DFT results

Crystal & System & Functional & Remark & Mg 2p3/2 binding energy (referenced to the vacuum level of the adsorbate-free surface, calibrated to one measured line) [eV] \\
\hline
bare MgO(100) & surface Mg atom (bonded to 5 O, and to O of the adsorbate; 0.1 Å above the adsorbate-free surface's top heavy atom; one of 2 alike) beside intact adsorbed CO2, coverage 0.71 per nm² & PBEsol ΔSCF on r2SCAN+rVV10 geometries & its calibration, in a metal, may not carry over & 53.80 \\